DFT results

1. Zr (No. 194), Mn substituting for Zr at the I2 intrinsic stacking fault on (0001): DFT (r2SCAN) nearest-neighbor distance of Mn on the site nearest the fault plane 3.143 Å, nearest-neighbor distance of Mn far from the fault 3.129 Å, defect relaxation volume away from the fault, in the bulk-like region -7.7 Å3